{"compound": "OH-terminated amorphous InGaZnO₄ (6.9 OH nm⁻²)", "system": "reaction O-H* + ZrCp(NMe2)3 → O-Zr(C5H5)(NMe2)2* + HNMe2 (first ligand exchange), cell area 1.16 nm²", "method": "r2SCAN+rVV10", "remark": "one patch of a glass that a learned potential made", "saddle-point distance R(H···N) of the bond formed in the reaction [Å]": 1.35, "saddle-point distance R(Zr···O) of the bond formed in the reaction [Å]": 2.08, "TS bond length of the scissile O-H bond [Å]": 1.18, "TS bond length of the scissile Zr-N bond [Å]": 2.28, "lower bound for the imaginary frequency ν‡ at the saddle point [cm-1]": 1123}